DFT results

PBE run on Li2 Mg1 O6 Si2 in R-3 finished: electron effective mass = 0.44 electron masses
PBEsol run on WSe2, sheet, +1% biaxial strain in its plane finished: energy relative to the unstrained cell = 2.560 meV/atom, mean in-plane stress, positive in tension = 1.458 N/m
GW (G0W0@LDA) run on cubic SrTiO3 in Pm-3m finished: calculated band gap = 3.27 eV; vs observed: band gap = 3.2 eV (298 K)
PBEsol run on Ag2 Li2 Nb1 O12 Ta3 in R3, -1.6% (0001) biaxial strain finished: lattice constant a = 5.254 Å, lattice constant c = 28.09 Å, density = 7.842 g/cm³, mean distance to the nearest neighbour = 1.976 Å, shortest distance from Li to its first shell of neighbours = 2.099 Å, longest distance from Li to its first shell of neighbours = 2.251 Å
r²SCAN run on Ge1 Mn1 O4 V1 in I212121 finished: largest spin moment on one atom = 4.520 μB
HSE06@PBE run on Cd1 Mg1 S1 Se1 in P3m1, +1.2% (10-10) biaxial strain finished: calculated smallest direct gap = 2.065 eV
r²SCAN run on Al1 N4 Sc2 Y1 in R3m finished: electron effective mass = 0.30 electron masses
r2SCAN+D3(BJ) run on matlockite-type CaFI in P4/nmm (remark: doubtful: it includes the strain energy of another functional's geometry) finished: formation energy = -3.21 eV per atom
RPBE+D3 run on zinc-blende CdS in F-43m, -3% biaxial strain in the (111) plane (remark: doubtful) finished: mean electronic relative permittivity = 5.957, long-wavelength refractive index (mean over directions) = 2.441; vs observed: unstrained CdS (hawleyite, F-43m): refractive index = 2.5 (at 589 nm); unstrained CdS (zincblende, F-43m): electronic permittivity = 5.27
PET-MAD-S 1.6 (machine-learned potential) run on HZO (HfZrO4) in I41/a, uniaxially strained by +1.6% along [001] finished: volume = 11.3 Å³ per atom
PBEsol run on Mo1 Re1 S4 in P-3m1 (remark: doubtful: it includes the strain energy of another functional's geometry) finished: formation energy = -0.65 eV per atom
r²SCAN run on Ge2 Hf1 Pt1 in Pmn21, -1% (001) biaxial strain finished: longest distance from Ge to its first shell of neighbours = 2.784 Å, strain normal to the (001) plane = 1.081 %